crystal & symmetry & case & functional & remark & result & measured \\
\hline
Hf₃Al & No. 59 & - & r2SCAN & - & N(E) within ~0.4 eV of EF 0.724 states/eV per atom & - \\
CrCu₂In & No. 225 & - & PBEsol & - & N(E) within ~0.4 eV of EF 0.543 states/eV per atom; spin polarization ratio near the Fermi energy 19.60 %; largest on-site spin moment 3.160 μB; magnetocrystalline anisotropy per atom (positive favours an easy axis over an easy plane) 0.000 meV atom⁻¹; E_MCA/V (easy axis positive) 0.000 MJ/m³; μ_orb of the most magnetic element -0.024 μB & - \\
TiHfCN & No. 12 & - & r2SCAN & - & N(E) within ~0.4 eV of EF 0.295 states/eV per atom & - \\
YGa₂Sb & No. 123 & - & r2SCAN & - & N(E) within ~0.4 eV of EF 0.353 states/eV per atom & - \\
PdTeSe & P-3m1 & 2 + 2 superlattice & HSEsol & - & N(E) within ~0.4 eV of EF 0.346 states/eV per atom & - \\
TaRuGe & No. 62 & - & PBEsol & - & N(E) within ~0.4 eV of EF 0.610 states/eV per atom & - \\
Nb₅Pd & No. 123 & - & r2SCAN & - & N(E) within ~0.4 eV of EF 1.001 states/eV per atom & - \\
MnS₂ & No. 194 & - & rev-vdW-DF2 & - & N(E) within ~0.4 eV of EF 0.531 states/eV per atom; spin polarization ratio near the Fermi energy 69.45 %; largest on-site spin moment 1.171 μB & MnS2 (pyrite, Pa-3): ordered moment 5 μB (for Mn) \\
Sb & No. 141 & - & LDA & - & N(E) within ~0.4 eV of EF 0.533 states/eV per atom & - \\
NbIrSi & No. 62 & - & PBEsol & - & N(E) within ~0.4 eV of EF 0.392 states/eV per atom & - \\
ordered Pd₃Se₀.₅S₀.₅ & No. 12 & 2 + 2 superlattice & r²SCAN+SOC & - & N(E) within ~0.4 eV of EF 0.512 states/eV per atom & - \\
Ta₅V₅Cu₂ & No. 51 & 2 + 2 superlattice & PBEsol & - & N(E) within ~0.4 eV of EF 1.147 states/eV per atom & - \\
Fe6AlCd & P-4m2 & 2 + 2 superlattice & PBEsol & - & N(E) within ~0.4 eV of EF 0.857 states/eV per atom; spin polarization ratio near the Fermi energy -24.69 %; largest on-site spin moment 2.371 μB; magnetocrystalline anisotropy per atom (positive favours an easy axis over an easy plane) -0.030 meV atom⁻¹; E_MCA/V (easy axis positive) -0.391 MJ/m³; μ_orb of the most magnetic element 0.056 μB & - \\
Mo₂Ag₂CuAl₃ & No. 99 & - & OFR2 & doubtful: the average over energy may be far from the value at the Fermi level itself, and can even change the other way & N(E) within ~0.4 eV of EF 0.607 states/eV per atom & - \\
PdPtZn₂O₄ & No. 166 & 1 + 1 superlattice & LDA & - & N(E) within ~0.4 eV of EF 0.617 states/eV per atom & - \\
Ta5V5Ru2 & Pmma & 2 + 2 superlattice & r2SCAN & - & N(E) within ~0.4 eV of EF 0.827 states/eV per atom & - \\
VPd₂Pt₂ & No. 85 & 2 + 2 superlattice & MS-B86bl & - & N(E) within ~0.4 eV of EF 1.066 states/eV per atom & - \\
Pt₂In₃ & No. 164 & - & HSE06 & - & N(E) within ~0.4 eV of EF 0.202 states/eV per atom & - \\
CVMo & No. 164 & 2 + 2 superlattice & rev-vdW-DF2 & - & N(E) within ~0.4 eV of EF 0.533 states/eV per atom & - \\
CdHgSe2 & P4/nmm & 4 + 4 superlattice & HSE06 & - & N(E) within ~0.4 eV of EF 0.262 states/eV per atom & - \\
HfNiAuAl & No. 164 & - & r²SCAN-L & - & N(E) within ~0.4 eV of EF 0.448 states/eV per atom & - \\
Pt₂AuZn & No. 123 & - & v2-sregTM & - & N(E) within ~0.4 eV of EF 0.665 states/eV per atom & - \\
LaIrAs & No. 109 & - & PBEsol & - & N(E) within ~0.4 eV of EF 0.609 states/eV per atom & - \\
Zn2VSe2S2 & P-4 & 2 + 2 superlattice & SCAN & - & N(E) within ~0.4 eV of EF 0.261 states/eV per atom; spin polarization ratio near the Fermi energy 99.11 %; largest on-site spin moment 1.244 μB & - \\
VZnAl₂ & No. 119 & - & r2SCAN & - & N(E) within ~0.4 eV of EF 0.541 states/eV per atom & - \\
ScHfN₂ & No. 123 & - & PBEsol & - & N(E) within ~0.4 eV of EF 0.212 states/eV per atom & - \\
BiInAsP & No. 160 & 4 + 4 superlattice & r2SCAN & - & N(E) within ~0.4 eV of EF 0.379 states/eV per atom & - \\
TaN & No. 194 & - & PBEsol & - & N(E) within ~0.4 eV of EF 0.178 states/eV per atom & - \\
ordered HfZr₀.₅Ti₀.₅CSi & No. 1 & 2 + 2 superlattice & PBEsol & - & N(E) within ~0.4 eV of EF 0.374 states/eV per atom & - \\
Sr₂Ag₂Pd₂ZnGe₃ & No. 115 & 1 + 1 superlattice & PBEsol & - & N(E) within ~0.4 eV of EF 0.438 states/eV per atom & - \\
A15 Ta3Au & Pm-3n & - & PBEsol & - & N(E) within ~0.4 eV of EF 1.104 states/eV per atom & - \\
MnIr₂Co & No. 123 & - & PBEsol+SOC & - & N(E) within ~0.4 eV of EF 1.098 states/eV per atom; largest on-site spin moment 2.399 μB; largest single-atom μ_orb (magnitude) 0.058 μB & - \\